DFT results

r2SCAN+rVV10 run on melt-quenched amorphous In0.5Ga0.3Ge0.2Ox (remark: a learned potential made the glass) finished: harmonic phonon specific heat at 100 K = 0.181 J/g·K, harmonic phonon specific heat at 150 K = 0.265 J/g·K, harmonic phonon specific heat at 200 K = 0.330 J/g·K, harmonic phonon specific heat at 250 K = 0.378 J/g·K, harmonic phonon specific heat at 300 K = 0.415 J/g·K, harmonic phonon specific heat at 400 K = 0.461 J/g·K
r2SCAN+rVV10 run on melt-quenched amorphous silicon aluminum oxynitride (Si0.54Al0.46O0.867N0.602) (remark: a learned potential made the glass) finished: ε_∞ = 3.21, ε_static = 7.67
r2SCAN+rVV10 run on melt-quenched amorphous La0.6Ti0.35Si0.05Ox (remark: a learned potential made the glass) finished: harmonic phonon specific heat at 500 K = 0.474 J/g·K, harmonic phonon specific heat at 600 K = 0.487 J/g·K
a learned potential run on amorphous Ge31Te41.4Se27.6 finished: density (d) = 4.815 g/cm³, number density (ρ_N) = 29.850 atoms/nm³, average coordination number = 2.671
HSE06 run on melt-quenched amorphous Si3N4, Zn-for-Si substitution (ZnSi) (remark: this method missed its lab check in oxides; a learned potential made the glass) finished: 1σ site-to-site variation in the vertical trap level above E_V, charge state change -1 to -2 = 0.38 eV
r2SCAN+rVV10 run on melt-quenched amorphous Te0.53As0.35S0.12 (remark: a learned potential made the glass; its conductivities tend to be high) finished: Cahill–Pohl κ_min at 300 K = 0.25 W m-1 K-1, high-temperature limit of the Cahill-Pohl minimum thermal conductivity = 0.25 W m-1 K-1, longitudinal sound velocity v_l = 2.23 km s⁻¹, transverse sound velocity v_t = 1.17 km s⁻¹
r2SCAN+rVV10 run on melt-quenched amorphous Si0.35Al0.28B0.2Mg0.17Ox (remark: a learned potential made the glass) finished: volumetric mass density = 2.53 g/cm³
r2SCAN with HSE06's shift run on melt-quenched amorphous Se0.81Ga0.19 (remark: a learned potential made the glass) finished: refractive index (1550 nm) = 2.673
r2SCAN+rVV10 run on melt-quenched amorphous silicon magnesium oxynitride (Si0.84Mg0.16O0.424N0.944) (remark: a learned potential made the glass; this method failed its lab check; its conductivities tend to be low) finished: Allen–Feldman (AF) thermal conductivity at T = 300 K = 1.25 W m-1 K-1, α(300 K) = 0.596 mm²/s
r2SCAN+rVV10 run on melt-quenched amorphous silicon calcium oxynitride (Si0.67Ca0.33O1.256N0.276) (remark: a learned potential made the glass) finished: Cahill–Pohl κ_min at 300 K = 1.1 W m-1 K-1, high-temperature limit of the Cahill-Pohl minimum thermal conductivity = 1.3 W m-1 K-1, longitudinal sound velocity v_l = 6.38 km s⁻¹, transverse sound velocity v_t = 3.63 km s⁻¹
r2SCAN+rVV10 run on melt-quenched amorphous Ta0.79Si0.12La0.09Ox (remark: a learned potential made the glass; this method failed its lab check; its conductivities tend to be low) finished: Allen–Feldman (AF) thermal conductivity at T = 300 K = 0.651 W m-1 K-1, α(300 K) = 0.309 mm²/s
r2SCAN+rVV10 run on melt-quenched amorphous Si0.81Ca0.19Ox (remark: a learned potential made the glass; the cells have voids; this method failed its lab check; its conductivities tend to be low) finished: κ_AF at 600 K = 1.03 W m-1 K-1